DFT results

Formula & Space group & System & Functional & Remark & Result \\
\hline
monoclinic CoGePdSi & No. 6 & - & r2SCAN & doubtful: it includes the strain energy of another functional's geometry & E_form -0.28 eV/atom \\
Bi₂SeTe₂ & - & two-dimensional crystal, 180°-twisted bilayer, Te-on-Se stacking & PBE+D3(BJ) & - & interlayer binding energy of the bilayer 0.223 J/m^2 \\
GeSe (germanium selenide) & - & two-dimensional crystal, 2L, parallel, top-layer Ge over bottom-layer Se & r2SCAN & doubtful & E_vac − E_CBM 4.22 eV \\
tetragonal ordered Mo₀.₅W₀.₅O₃ & No. 99 & 1/1 SL & LDA & - & calculated Eg 0.00 eV \\
trigonal AsCd₂I₂Mn₂P & No. 156 & 1/1 SL & PBE & - & net magnetization 1.06 μB/atom \\
MoSeTe & - & two-dimensional crystal & LDA & doubtful & E_vac − E_VBM 5.00 eV \\
InS (indium monosulfide) & - & two-dimensional crystal, 2L, parallel orientation, S eclipsing S & HSE06@PBE & - & calculated Eg 2.30 eV \\
WSe2 & - & sheet, two layers, parallel, Se over W & r2SCAN & doubtful & E_vac − E_CBM 3.69 eV \\
orthorhombic GePdPtSi & No. 26 & 1/1 SL & r2SCAN & - & electronic density of states near the Fermi level (within about 0.4 eV) 0.241 states/eV per atom \\
VNbO4 & I-4m2 & - & PBE+U & - & highest spin moment of any atom 1.847 μ_B \\
tetragonal Co₂Mg₂N & No. 123 & - & rSCAN & not the ground state & electronic density of states near the Fermi level (within about 0.4 eV) 0.430 states/eV per atom; spin polarization near the Fermi level -31.45 %; highest spin moment of any atom 1.858 μ_B \\
trigonal ordered Cd₀.₂₅Zn₀.₇₅S₀.₅Te₀.₅ & No. 156 & - & optB86b-vdW & - & E_form -0.52 eV/atom \\
tetragonal NZr₂ & No. 136 & - & SevenNet-l3i5 (machine-learned potential) & - & V/N 16.4 A^3/atom \\
TaNbCN & P3m1 & 3 + 3 superlattice & PET-MAD-S 1.6 (machine-learned potential) & - & E_form -0.87 eV/atom \\
tetragonal ordered Cd₀.₂₅Mg₀.₂₅Zn₀.₅Se₀.₅S₀.₅ & No. 111 & 2/2 SL & PBE & - & V/N 24.0 A^3/atom \\
hexagonal ordered Si₀.₅Sn₀.₅ & No. 187 & - & PBEsol & - & V/N 26.8 A^3/atom \\
monoclinic ordered Sn₀.₅Ge₀.₅S₀.₂₅Se₀.₇₅ & No. 6 & 2/2 SL & rev-vdW-DF2 & - & E_form -0.37 eV/atom \\
orthorhombic CdHg₂Mg₂Te₆Zn & No. 25 & 1/1 SL & r2SCAN & - & E_form -0.59 eV/atom \\
trigonal N₂WZr & No. 164 & 1/1 SL & PBEsol & - & electronic density of states near the Fermi level (within about 0.4 eV) 0.320 states/eV per atom \\
TaS₂ (tantalum disulfide) & - & two-dimensional crystal, 2L, parallel orientation, S eclipsing S & LDA & - & electron work function 5.34 eV \\
tetragonal ordered Rb₂K₀.₅Na₀.₅AuO & No. 123 & 1/1 SL & SevenNet-l3i5 (machine-learned potential) & - & second-order elastic constant C44 9.21 GPa; Poisson's ratio (Voigt–Reuss–Hill average) 0.245; polycrystalline longitudinal elastic wave velocity vl 2.595 km s⁻¹; transverse acoustic velocity vT in polycrystalline form 1.508 km s⁻¹; θD from elastic constants 157.6 K \\
schiavinatoite (BNbO₄) & - & - & SevenNet-0 (machine-learned potential) & - & E_form -2.52 eV/atom \\
Ga2Al2As3Sb & C2 & - & PBE & - & electron effective mass 0.09 m_0 \\
triclinic As₂BiBr₄PPd₄ & No. 1 & 2/2 SL & PBE & - & electronic density of states near the Fermi level (within about 0.4 eV) 0.335 states/eV per atom \\